Calculated properties

Task: estimate the r²SCAN result for N_O near the a-HfO2/a-SiO2 interface (3-coordinated site (all Hf) in amorphous HfO2, 1.3 Å away from interface 1) (remark: one site in one model; a metastable level in HSE06; includes a wider rearrangement of the stack; not converged with the cell's size; the same calculation in HSE06 missed its lab check).
Answer: defect level (+2/+1) above E_V of a-HfO2 1.72 eV and defect level (+1/0) above E_V of a-HfO2 1.13 eV

Task: estimate the TASK result for V_O + H near the interface of a-HfO2 on a-Al2O3 (d_int = 0.1 Å (in a-Al2O3, from interface #1)) (remark: one site in one model; a metastable level in HSE06; the glass itself may hold the carrier; the same calculation in HSE06 missed its lab check).
Answer: defect level (+1/0) above E_V of a-HfO2 5.19 eV